DFT results

Q: What does r²SCAN+rVV10 give for La₈IrPt₃Te₄ [R-3m]?
A: The average partial charge on lanthanum by Bader partitioning is 1.55 e, the average partial charge on iridium by Bader partitioning is -1.95 e, the average partial charge on platinum by Bader partitioning is -1.78 e and the average partial charge on tellurium by Bader partitioning is -1.28 e.